First-principles data

[DFT-r2SCAN] AgPdZn5 (Imma): states at the Fermi level per eV per atom of its element (Pd 4d) = 0.14, states at the Fermi level per eV per atom of its element (Ag 4d) = 0.036, states at the Fermi level per eV per atom of its element (Zn 3d) = 0.005
[r²SCAN+rVV10] SnSiP (Cmcm): permittivity at 633 nm (ε1) = 8.4, permittivity at 633 nm (ε2) = 17
[DFT-r2SCAN] RuSeSn (P21/c): states at the Fermi level = 0.69 per eV per atom
[DFT-r2SCAN] PtAu3Sn6 (P21/c): plasma frequency = 3.79 eV, rms Fermi velocity = 6.10 ×10⁵ m/s, resistivity times mean free path = 22.2 ×10⁻¹⁶ Ω m², lowest plasma frequency = 3.64 eV, highest plasma frequency = 4.07 eV, resistivity times mean free path along best axis = 20.2 ×10⁻¹⁶ Ω m²
[r²SCAN+rVV10] Er2TbTe6Tl3 (C2/m): electron effective mass = 0.55 m_e
[DFT-r2SCAN] Ba5N6Zr2 (C2/c): field gradient Vzz (Zr) = 13.5 ×10²¹ V/m², field gradient's asymmetry (Zr) = 0.73, quadrupole coupling size (Zr) = 57.4 MHz, highest NQR line (Zr) = 15.9 MHz
[r²SCAN+U] Mn2Fe3V(PO4)6 (R3): site moments (V) = 0.03 μB
[r²SCAN+rVV10] CH3Cl3Te (P21/c): electrons per atom (filled shells, C 2p) = 3.5, band centre from the valence band top (filled shells, C 2p) = -4.15 eV, electrons per atom (filled shells, H 1s) = 0.6, band centre from the valence band top (filled shells, H 1s) = -4.50 eV, electrons per atom (filled shells, Te 5s) = 1.8, band centre from the valence band top (filled shells, Te 5s) = -10.48 eV